Simulation summary

4H-SiC (No. 186), Al on the C site, 4H, h-site C, charge +3, 2 unpaired electrons, Al off-site, interstitial-plus-vacancy-like, no free-carrier scattering, 1×10²⁰ cm⁻³
functional: r²SCAN + T-matrix and Boltzmann transport
remark: this method missed its lab check on dopants that give free carriers; leaves out scattering by the defect's spin or reorientation
mean phonon-defect scattering rate from the mass change alone (2 THz): 0.021 ns⁻¹
mean phonon-defect scattering rate from the mass change alone (3 THz): 0.11 ns⁻¹
mean phonon-defect scattering rate from the mass change alone (4 THz): 0.38 ns⁻¹
mean phonon-defect scattering rate from the mass change alone (6 THz): 2.5 ns⁻¹
mean phonon-defect scattering rate from the mass change alone (8 THz): 15 ns⁻¹
mean phonon-defect scattering rate from the mass change alone (12 THz): 11 ns⁻¹

ZnO, Cr on the Zn site, charge state +2, 2 unpaired electrons, free-carrier scattering neglected, defect concentration 1 × 10²⁰ cm⁻³
functional: r²SCAN + T-matrix and Boltzmann transport
remark: this method missed its lab check on dopants that give free carriers; leaves out scattering by the defect's spin or reorientation; the longest shear waves are probably too slow
mean phonon-defect scattering rate from the mass change alone (0.5 THz): 0.00051 ns⁻¹
mean phonon-defect scattering rate from the mass change alone (1 THz): 0.0077 ns⁻¹

alpha-Al$_{2}$O$_{3}$ (No. 167), vanadium on the Al site, defects of charge +2 at 1 × 10²⁰ cm⁻³, no scattering by free electrons or holes
functional: r²SCAN + T-matrix and Boltzmann transport
remark: this method missed its lab check on dopants that give free carriers
mean phonon-defect scattering rate from the mass change alone (2 THz): 0.060 ns⁻¹
mean phonon-defect scattering rate from the mass change alone (3 THz): 0.37 ns⁻¹
mean phonon-defect scattering rate from the mass change alone (4 THz): 1.5 ns⁻¹
mean phonon-defect scattering rate from the mass change alone (6 THz): 22 ns⁻¹
mean phonon-defect scattering rate from the mass change alone (8 THz): 60 ns⁻¹
mean phonon-defect scattering rate from the mass change alone (12 THz): 30 ns⁻¹

GaAs, Cr on the Ga site, neutral defect with 3 unpaired electrons, concentration 1 × 10²⁰ cm⁻³
functional: PBEsol (partly with r²SCAN force constants) + T-matrix and Boltzmann transport
remark: the same calculation in r2SCAN missed its lab check; leaves out scattering by the defect's spin or reorientation; rough, as its electronic state depends on the k-points
mean phonon-defect scattering rate from the mass change alone (0.5 THz): 0.00088 ns⁻¹
mean phonon-defect scattering rate from the mass change alone (1 THz): 0.018 ns⁻¹
mean phonon-defect scattering rate from the mass change alone (1.5 THz): 0.16 ns⁻¹
mean phonon-defect scattering rate from the mass change alone (2 THz): 1.2 ns⁻¹
mean phonon-defect scattering rate from the mass change alone (3 THz): 4.1 ns⁻¹
mean phonon-defect scattering rate from the mass change alone (4 THz): 0.59 ns⁻¹

m-HfO$_{2}$, P on the O site, 3-fold O site, q = -1, relaxed with P off-center, no phonon–carrier scattering, defect density 1e20 cm⁻³
functional: PBEsol (partly with r²SCAN force constants) + T-matrix and Boltzmann transport
remark: the same calculation in r2SCAN missed its lab check on dopants that give free carriers; the host's anharmonic force constants fit less well than usual
mean phonon-defect scattering rate from the mass change alone (1.5 THz): 0.0098 ns⁻¹
mean phonon-defect scattering rate from the mass change alone (2 THz): 0.031 ns⁻¹
mean phonon-defect scattering rate from the mass change alone (3 THz): 0.27 ns⁻¹
mean phonon-defect scattering rate from the mass change alone (4 THz): 2.7 ns⁻¹
mean phonon-defect scattering rate from the mass change alone (6 THz): 15 ns⁻¹
mean phonon-defect scattering rate from the mass change alone (8 THz): 28 ns⁻¹

bixbyite In2O3 (Ia-3), Mn on In's site, C2-symmetric In site, charge +1, 3 unpaired electrons, no free-carrier scattering, 1e20 defects/cm³
functional: PBEsol (partly with r²SCAN force constants) + T-matrix and Boltzmann transport
remark: the same calculation in r2SCAN missed its lab check on dopants that give free carriers; leaves out scattering by the defect's spin or reorientation
mean phonon-defect scattering rate from the mass change alone (0.5 THz): 0.0046 ns⁻¹
mean phonon-defect scattering rate from the mass change alone (1 THz): 0.070 ns⁻¹
mean phonon-defect scattering rate from the mass change alone (1.5 THz): 0.35 ns⁻¹
mean phonon-defect scattering rate from the mass change alone (2 THz): 1.1 ns⁻¹
mean phonon-defect scattering rate from the mass change alone (3 THz): 5.9 ns⁻¹
mean phonon-defect scattering rate from the mass change alone (4 THz): 22 ns⁻¹

α-Ga$_{2}$O$_{3}$, N on the O site, charge state +5, off-site N (interstitial–vacancy-like), free-carrier scattering neglected, defect concentration 1×10²⁰ cm⁻³
functional: r²SCAN + T-matrix and Boltzmann transport
remark: this method missed its lab check on dopants that give free carriers
mean phonon-defect scattering rate from the mass change alone (1.5 THz): 0.00017 ns⁻¹
mean phonon-defect scattering rate from the mass change alone (2 THz): 0.00052 ns⁻¹
mean phonon-defect scattering rate from the mass change alone (3 THz): 0.0023 ns⁻¹
mean phonon-defect scattering rate from the mass change alone (4 THz): 0.0061 ns⁻¹
mean phonon-defect scattering rate from the mass change alone (6 THz): 0.0051 ns⁻¹
mean phonon-defect scattering rate from the mass change alone (8 THz): 0.092 ns⁻¹

Si, substitutional Se impurity, charge state 0, 1×10²⁰ defects per cm³
functional: PBEsol (partly with r²SCAN force constants) + T-matrix and Boltzmann transport
remark: the same calculation in r2SCAN missed its lab check; rough, as its electronic state depends on the k-points; the force constants are rough; sensitive to a small gap between the defect's levels
mean phonon-defect scattering rate from the mass change alone (1 THz): 0.12 ns⁻¹
mean phonon-defect scattering rate from the mass change alone (1.5 THz): 0.77 ns⁻¹
mean phonon-defect scattering rate from the mass change alone (2 THz): 3.8 ns⁻¹
mean phonon-defect scattering rate from the mass change alone (3 THz): 100 ns⁻¹
mean phonon-defect scattering rate from the mass change alone (4 THz): 53 ns⁻¹
mean phonon-defect scattering rate from the mass change alone (6 THz): 36 ns⁻¹

Ge, substitutional Te impurity, net charge +1, 1 unpaired e⁻, 1E20 defects/cc, free-carrier scattering omitted
functional: HSE06 (partly with r²SCAN force constants) + T-matrix and Boltzmann transport
remark: the same calculation in r2SCAN missed its lab check on dopants that give free carriers; leaves out scattering by the defect's spin or reorientation; from a small supercell, whose images affect the defect strongly
mean phonon-defect scattering rate from the mass change alone (0.5 THz): 0.0062 ns⁻¹
mean phonon-defect scattering rate from the mass change alone (1 THz): 0.12 ns⁻¹
mean phonon-defect scattering rate from the mass change alone (1.5 THz): 1.1 ns⁻¹
mean phonon-defect scattering rate from the mass change alone (2 THz): 12 ns⁻¹
mean phonon-defect scattering rate from the mass change alone (3 THz): 10 ns⁻¹
mean phonon-defect scattering rate from the mass change alone (4 THz): 4.2 ns⁻¹

ZnInGaO$_{4}$ (No. 160), As on the Ga site, ordered model, q = +2, n$_{def}$ = 1×10²⁰ cm⁻³, without phonon-carrier scattering
functional: r²SCAN + T-matrix and Boltzmann transport
remark: this method missed its lab check on dopants that give free carriers; the real, disordered material conducts heat much less well
mean phonon-defect scattering rate from the mass change alone (1.5 THz): 0.0032 ns⁻¹